With DFT-PBEsol, we obtain for B2 YZn a D(E) averaged from about 0.4 eV below to about 0.4 eV above E_F of 0.912 states/eV per atom.
With DFT (r2SCAN), we obtain for a Sc substitutional on Ti in orthorhombic TiTaW₄ (Cmmm, No. 65) (1-in-6 replacement) a D(E) averaged from about 0.4 eV below to about 0.4 eV above E_F of 0.712 states/eV per atom.
With optB86b-vdW, we obtain for IrRh2NiAl4 (Amm2) a D(E) averaged from about 0.4 eV below to about 0.4 eV above E_F of 0.421 states/eV per atom.
With DFT (r2SCAN), we obtain for an Ag substitutional on Ni (next to 8 Au and 4 Ni) in orthorhombic Ni₃Au₅ (Cmmm, No. 65) (1-in-12 replacement) a D(E) averaged from about 0.4 eV below to about 0.4 eV above E_F of 0.777 states/eV per atom, a spin polarization P close to the Fermi level of -58.80 % and a largest single-site spin moment (m_max) of 0.769 μB.
With DFT-PBEsol, we obtain for a neutral Si-on-Au antisite defect (4-fold site) in tetragonal GdAu₂Si₂ (P4/nmm, No. 129) (calculated in a cell of 30 atoms) a D(E) averaged from about 0.4 eV below to about 0.4 eV above E_F of 0.941 states/eV per atom, a spin polarization P close to the Fermi level of -70.08 %, a total magnetic moment per cell of 41.72 μB and a largest single-site spin moment (m_max) of 6.954 μB.
Calculations on a neutral Zn vacancy in Ag2ZnAsS4 (I-4) (32-atom cell) with r2SCAN+D3(BJ)-ATM yield a D(E) averaged from about 0.4 eV below to about 0.4 eV above E_F of 0.281 states/eV per atom.
Calculations on a neutral missing Zr atom in cubic Zr₄Co₇Ge₆ (Im3̄m, No. 229) (calculated in a cell of 34 atoms) with DFT-PBEsol yield a D(E) averaged from about 0.4 eV below to about 0.4 eV above E_F of 0.585 states/eV per atom.
Calculations on monoclinic TiPt₃CuAg (Pm, No. 6) with hybrid DFT (HSE06) yield a D(E) averaged from about 0.4 eV below to about 0.4 eV above E_F of 0.314 states/eV per atom and an energy of mixing ΔE_mix (reference states: TiPt₃Ag₂ and TiPt₃Cu₂, both in space group Cmmm) of 19.88 meV/atom.
With vdW-DF2, we obtain for tetragonal Zr₄MoIr₃ (I4/mmm, No. 139) a D(E) averaged from about 0.4 eV below to about 0.4 eV above E_F of 0.528 states/eV per atom.
With hybrid DFT (HSE06), we obtain for Co2WSiGe (Cmcm) a D(E) averaged from about 0.4 eV below to about 0.4 eV above E_F of 0.437 states/eV per atom, a shear modulus (VRH average) of 74.19 GPa, a modulus of elasticity (Hill average) of 201.6 GPa, a highest Γ-point phonon frequency of the simulation cell of 508.1 1/cm, an energy of mixing ΔE_mix (reference states: Co₂WSi₂ and Co₂WGe₂, both in space group I4/mmm) of 8.499 meV/atom and a Poisson's ratio (Hill) of 0.359.
With hybrid DFT (HSE06), we obtain for a Cs substitutional on Ba in orthorhombic Ba₂Au₄Sn₃Sb (C222, No. 21) (1-in-6 replacement) a D(E) averaged from about 0.4 eV below to about 0.4 eV above E_F of 0.410 states/eV per atom.
With hybrid DFT (HSE06), we obtain for Mg5YPt (Cmcm) a D(E) averaged from about 0.4 eV below to about 0.4 eV above E_F of 0.402 states/eV per atom.